First-principles data

At the hybrid DFT (HSE06) level, an N dangling bond (backed by two Si) with S in place of the N near the interface of nitrided SiO2 on Si(001) (2.0 Å into the amorphous SiO2 from interface 2) (remark: one site in one model; shallow levels aren't counted) shows a stable charge across the gap of Si of 0.00 e.
At the DFT (r2SCAN) level, a Si dangling bond (backed by two Si and one O) with P in place of the Si near the interface of HfO2/SiO2 on Si(001) (0.5 Å into the Si from interface 4, the lower (001) face of Si against SiO2) (remark: one site in one model; shallow levels aren't counted) shows a stable charge across the gap of Si of 0.00 e.
According to HISS, a two-Si-backed N dangling-bond trap near the Si3N4-on-Si(001) interface (1.4 Å into the amorphous Si3N4 from interface 2) (remark: one site in one model; shallow levels aren't counted) has a stable charge across the gap of Si of -1 e.